{"formula": "Al_Si at the coincidence-site-lattice interface between Si-terminated NiSi2(111) and O-terminated α-quartz SiO2(0001)", "case": "A = 0.88 nm² per solute, coincidence lattice of 7:4 surface meshes, azimuthal rotation 19.1°, SiO2 strained by 2.4% and 2.4%", "xc": "r²SCAN", "remark": "not checked against measurements; an idealized interface, with no sites tried inside the SiO2; the partner has distorted", "E_seg at the most stable segregation site, relative to a substitutional site in bulk NiSi2 (negative if bound) [eV]": -0.19}
{"formula": "4H-carborundum", "sg": "P6_3mc", "case": "vacancy–B complex (Vac_{Si}–B_{Si}), lowest-energy structure taken separately for each charge", "xc": "r²SCAN", "remark": "the spin is unsure; the pair may not be bound; not checked against measurements", "relaxation volume ΔV_rel of the -3 charge state, Fermi energy at the valence band edge [Å³]": -2.0, "relaxation volume at charge -3, Fermi level at the bottom of the conduction band [Å³]": -3.1, "change in formation energy per unit tensile biaxial strain in the (001) plane for charge state -3 with the Fermi level at the valence band maximum [meV/%]": 170, "rate of change of the formation energy with uniaxial-stress tensile strain along [100], q = -3, Fermi energy at the valence band edge, lowest value over orientations [meV/%]": 38, "max. dE_f/dε over orientations (uniaxial stress ∥ [100], tensile ε > 0, q = -3, EF = E_VBM) [meV/%]": 94}
{"formula": "MgO (magnesium monoxide)", "case": "Al interstitial (Al_{i}), +1 charge state, 1 × 10²⁰ defects per cm³, at 300 K within the relaxation time approximation, excluding scattering by free carriers", "xc": "HSE06 (partly with r²SCAN force constants) + T-matrix and Boltzmann transport", "remark": "the same calculation in r2SCAN missed its lab check on dopants that give free carriers; the defect's scattering is probably a little low", "frequency at which the cumulative κL reaches 50% of its total [THz]": 5.3, "phonon mean free path Λ corresponding to a normalized cumulative thermal conductivity of 50% [nm]": 19}
{"formula": "SiH3SiH2 adsorbed on Si-terminated tetragonal WSi2(112) precovered with 4.8 CH3 per nm²", "case": "1.24 nm² cell", "xc": "r²SCAN+rVV10//rev-vdW-DF2", "remark": "the same calculation in rev-vdW-DF2 missed its lab check on clean surfaces; the layer rearranges into a higher form than its reference, and a lower one may exist", "ΔE_form (ref. SiH4(g) and H2(g)) [eV]": 0.35, "change in E_ads with respect to the pristine surface (positive = less strongly bound) [eV]": 1.36}